Calculated properties

Calculations on ZnSO4 (F-43m) with GGA-PBE yield a m$_e$* of 0.50 m_e.

Calculations on Ge1 O6 Si2 (C2) with GGA-PBEsol yield a m$_e$* of 0.52 m_e.

With RPBE, we obtain for TlYS2 (R-3m) a m$_e$* of 1.07 m_e.

Calculations on Ge3 O8 Si1 (C2) (biaxial ε$_∥$ = -1.6%, (010) plane) with GGA-PBE yield a m$_e$* of 0.51 m_e.

Calculations on matlockite-type SrFBr with GGA-PBEsol yield a m$_e$* of 0.50 m_e.

Calculations on Ge5 Se7 Sn3 Te1 (Pm) with MS2 yield a m$_e$* of 0.22 m_e.

With GGA-PBEsol, we obtain for Ge1 Si1 (Cm) (+2.4% axial strain in the [010] direction) (remark: doubtful: the gap is so narrow that the bands may be inverted) a m$_e$* of 0.29 m_e.

Calculations on LaScAl2O6 (P4/mmm) (on the lattice of LaYAl2O6) with RPBE yield a m$_e$* of 0.90 m_e.

Calculations on ScAlO$_3$ (scandium aluminate) (R32) with GGA-PBE yield a m$_e$* of 1.83 m_e.

Calculations on MgSc2ZrO6 (P21/c) with GGA-PBEsol (remark: doubtful) yield a m$_e$* of 1.87 m_e.

Calculations on Al2 Ga1 N4 Sc1 (Pm) (biaxial ε$_∥$ = +4.5%, (010) plane) with GGA-PBE yield a m$_e$* of 0.30 m_e.

Calculations on In1 N2 Sc1 (P4/mmm) with GGA-PBE yield a m$_e$* of 0.12 m_e.

Calculations on Hf1 O4 Te1 (Cmmm) with GGA-PBEsol (remark: doubtful) yield a m$_e$* of 0.43 m_e.

With GLLB-SC, we obtain for Ge1 O8 Si3 (Pmmm) a m$_e$* of 0.48 m_e.

Calculations on Ge1 Li8 O6 (P6$_3$cm) (+3% axial strain in the [1-100] direction) with r²SCAN yield a m$_e$* of 0.61 m_e.

Calculations on Cl8 Sc1 Ta1 (P2) ([010]–[100] shear strain: +6.75%) with GGA-PBE yield a m$_e$* of 2.73 m_e.

With r2SCAN+D3(BJ), we obtain for MoSeS (P-3m1) (+1.6% biaxial strain in the (0001) plane, other dimensions held) a m$_e$* of 0.56 m_e.

Calculations on cubic CsPbBr3 (Pm-3m) with r²SCAN yield a m$_e$* of 0.22 m_e.

With r²SCAN, we obtain for LaTaO4 (Cmc21) (+4.5% shear strain between [100] and [010]) a m$_e$* of 1.54 m_e.

Calculations on Al3 N8 V3 (Pm) (biaxial ε$_∥$ = +1.5%, (100) plane) with GGA-PBEsol (remark: doubtful) yield a m$_e$* of 1.29 m_e.

Calculations on an ultrathin sheet of Al2 S1 Se1 (under an in-plane biaxial strain of +1.5%) with GGA-PBEsol yield a m$_e$* of 0.47 m_e.

With LDA (VWN), we obtain for Ge2 S5 Sc2 (P-3m1) a m$_e$* of 0.35 m_e.

With GGA-PBEsol, we obtain for As2 Ga6 P3 Sb1 (Cm) (remark: doubtful: the gap is so narrow that the bands may be inverted) a m$_e$* of 0.07 m_e.

With r²SCAN, we obtain for Br3 Cl1 Na4 (Pm-3m) (in the unit cell of Ag$_4$Br$_3$Cl) a m$_e$* of 0.34 m_e.

Calculations on SrPbTi2O6 (Pmm2) (-2.25% biaxial strain in the (010) plane) with GGA-PBEsol (remark: doubtful) yield a m$_e$* of 0.64 m_e.

Calculations on Cd1 Mo2 O8 Zn1 (P2) (biaxial ε$_∥$ = +1.6%, (100) plane) with GLLB-SC yield a m$_e$* of 1.93 m_e.

Calculations on Bi2 Li2 O3 S1 (Imm2) with r2SCAN+D3(BJ) yield a m$_e$* of 1.22 m_e.

Calculations on Bi1 Sb1 Se4 Sn1 (R3m) with rSCAN yield a m$_e$* of 0.16 m_e.

With GLLB-SC, we obtain for C2 Na2 Pd1 (P-3m1) (biaxial ε$_∥$ = +1%, (0001) plane) a m$_e$* of 0.31 m_e.

Calculations on a sheet of HfSSe with GGA-PBEsol (remark: doubtful) yield a m$_e$* of 0.35 m_e.

Calculations on Pb2ZrSnO6 (I4/m) with GGA-PBE yield a m$_e$* of 0.31 m_e.

With GGA-PBE, we obtain for Bi3 O7 Ta1 (P-1) a m$_e$* of 1.36 m_e.